Simulation summary

r2SCAN predicts that Rh₂CuSn₄ (R3̄m) has a wavelength at the reflectance minimum of 530 nm and a reflectance at the local minimum of the reflection spectrum of 51 %. r2SCAN gives LaRhN₃ (Cmmm) a wavelength at the reflectance minimum of 650 nm and a reflectance at the local minimum of the reflection spectrum of 37 %. r2SCAN gives C14 Laves phase ErOs₂ a wavelength at the reflectance minimum of 480 nm and a reflectance at the local minimum of the reflection spectrum of 56 %. r2SCAN+rVV10 predicts that Y8SbTe4Se3 (R-3m) has a wavelength at the reflectance minimum of 460 nm and a reflectance at the local minimum of the reflection spectrum of 19 %.